At the r2SCAN level, YLi$_5$O$_4$ (P2/m) shows an Y-site V$_{zz}$ of -6.40 ×10²¹ V/m² and an yttrium electric field gradient (EFG) asymmetry parameter of 0.39. According to r2SCAN+rVV10, La$_6$AsP$_4$ (Cmcm) has an As-site V$_{zz}$ of 6.16 ×10²¹ V/m², an arsenic electric field gradient (EFG) asymmetry parameter of 0.66, an absolute value of eQV_zz/h at the arsenic nucleus of 46.3 MHz and a highest As NQR frequency of 24.8 MHz.